Simulation summary

| Compound | Space group | System | Method | Near-Fermi-level density of states (DOS, window half-width ≈ 0.4 eV) [states/eV per atom] |
|---|---|---|---|---|
| In2SbSe | P4/mmm | - | PBEsol | 0.332 |
| Ag2InSnTe4 | I-42m, #121 | Al_Sn, substituted fraction x = 1/4 | PBEsol | 0.220 |